beta-Si3N4, N self-interstitial, charge 0, spin 1/2, about Cs symmetry, nucleus: N with 1 N at 1.31 Å and 2 Si at 1.70 to 1.75 Å, part of the defect, 1.31 Å from the atom with the most spin by r2SCAN on HSE06 geometries (remark: in a test radical the isotropic part was over 25% off the all-electron value) => ¹⁴N Fermi contact hyperfine constant 21.7 MHz, ¹⁴N dipolar HFCC A_dip (A∥ = A_iso + 2A_dip) 21.0 MHz
sinoite (Si2N2O), H-vacancy pair (H(i)–Va(Si)), charge -2, spin 1/2, about C1 symmetry, nucleus: N with 2 Si at 1.62 to 1.63 Å, 3.09 Å from the atom with the most spin by HSE => ¹⁴N Fermi contact hyperfine constant 11.6 MHz, ¹⁴N dipolar HFCC A_dip (A∥ = A_iso + 2A_dip) 2.09 MHz, ¹⁴N NQCC -1.15 MHz, asymmetry parameter η 0.84, Voronoi spin population of the atom 0.042 electrons, net s-electron spin within the atom's projector augmented-wave sphere 0.004 electrons
c-BN, N self-interstitial, charge +1, spin 1, about D2d symmetry, nucleus: N with 4 B at 1.52 to 1.58 Å, 2.25 Å from the atom with the most spin, mean of 8 alike by r2SCAN on HSE06 geometries (remark: in a test radical the isotropic part was over 25% off the all-electron value) => ¹⁴N Fermi contact hyperfine constant 4.83 MHz, ¹⁴N dipolar HFCC A_dip (A∥ = A_iso + 2A_dip) 1.43 MHz
hexagonal GaN, Ti incorporated on the Ga sublattice, charge 0, spin 1/2, about Cs symmetry, nucleus: N with 3 Ga at 1.93 to 1.96 Å and 1 Ti at 1.99 Å, 1.99 Å from the atom with the most spin by HSE => ¹⁴N Fermi contact hyperfine constant -3.70 MHz, ¹⁴N dipolar HFCC A_dip (A∥ = A_iso + 2A_dip) 0.32 MHz, ¹⁴N NQCC -1.77 MHz, asymmetry parameter η 0.14, Voronoi spin population of the atom 0.005 electrons, net s-electron spin within the atom's projector augmented-wave sphere -0.001 electrons
w-AlN, N self-interstitial, charge 0, spin 1/2, about Cs symmetry, nucleus: N with 4 Al at 1.85 to 1.92 Å, 3.72 Å from the atom with the most spin, mean of 2 alike by r2SCAN on HSE06 geometries (remark: in a test radical the isotropic part was over 25% off the all-electron value) => ¹⁴N Fermi contact hyperfine constant 4.21 MHz, ¹⁴N dipolar HFCC A_dip (A∥ = A_iso + 2A_dip) 1.27 MHz